[rev-vdW-DF2//r2SCAN+rVV10] amorphous SiO2 with an areal OH density of 4.1 groups/nm², reaction O-H* + SiH2(NHtBu)2 → O-SiH2(NHtBu)* + tBuNH2 (first ligand exchange), 1.45 nm² cell (remark: r2SCAN+rVV10 missed its lab check on barriers; one patch of a glass that a learned potential made): activation barrier (from the adsorbed state) = 0.30 eV, transition-state energy (relative to the separated reactants) = -0.86 eV, reverse barrier (from the adsorbed products) = 0.47 eV, overall barrier (largest rise from any state to a later one, desorption included) = 0.48 eV
[HSE06-D3(BJ)//r2SCAN+rVV10] amorphous InGaZnO4 with 6.9 OH per nm², reaction Ru(tmm)(CO)3 → Ru(tmm)(CO)2* + CO (Ru(tmm)(CO)3 = tricarbonyl(trimethylenemethane)ruthenium), 1.16 nm² cell (remark: not checked against measurements; one patch of a glass that a learned potential made; the slab has a lower form): reaction energy (from the separated reactants to the adsorbed products) = 0.26 eV, reaction energy (from the separated reactants to the separated products) = 0.39 eV, desorption energy of the gaseous product = 0.13 eV